We ran PBE0-D3(BJ)//ωB97X-D3(BJ) on the gas-phase dissociative ionization e⁻ + CoH(CO)4 → CoH(CO)3 + CO⁺ + 2 e⁻ (remark: not checked against measurements) and found that its thermochemical threshold energy at 0 K is 15.52 eV. When the gas-phase electron-impact dissociative ionization PtCl(CO)2 + e⁻ → Cl⁺ + Pt(CO)2 + 2e⁻ is calculated with CCSD(T)//ωB97X-D3(BJ) (remark: not checked against measurements), the thermochemical threshold energy at 0 K is 14.85 eV. We ran B2GP-PLYP-D3(BJ)//ωB97X-D3(BJ) on the reaction RhH(PF3)2(g) + e⁻ → RhH(PF3)⁻(g) + PF3(g) (remark: not checked against measurements) and found that its thermochemical threshold energy at 0 K is 0.12 eV. We ran ωB97M-V//ωB97X-D3(BJ) on the gas-phase electron-impact dissociative ionization NbFCl3 + e⁻ → F⁺ + NbCl3 + 2e⁻ (remark: not checked against measurements) and found that its thermochemical threshold energy at 0 K is 22.98 eV.